Computed values

bare Cu(111) vs. a-HfO2 (6.7 OH/nm²), initial uptake of HfCl4 after the inhibitor bis(dimethylamino)dimethylsilane (100 Pa; a full layer wherever it stays), precursor partial pressure 10 Pa by transition-state theory on rev-vdW-DF2//r²SCAN+rVV10 (no better than guessing on published processes) (remark: this method missed its lab check on sticking probabilities; first steps on ideal surfaces, not a film's selectivity; one patch of a glass that a learned potential made; the limits are for a further step that takes 1 s or no time; this approach missed its lab check on selectivity; uptake on HfO2 may be too high) -> lower bound on log10(r_uptake on Cu(111) / r_uptake on HfO2) at 150 °C -8.8, lower bound on log10(r_uptake on Cu(111) / r_uptake on HfO2) at 250 °C -10.2, lower bound on log10(r_uptake on Cu(111) / r_uptake on HfO2) at 350 °C -11.1, upper limit of the log10 uptake-rate ratio Cu(111)/HfO2 at 150 °C 0.0, upper limit of the log10 uptake-rate ratio Cu(111)/HfO2 at 250 °C 1.9, upper limit of the log10 uptake-rate ratio Cu(111)/HfO2 at 350 °C 2.4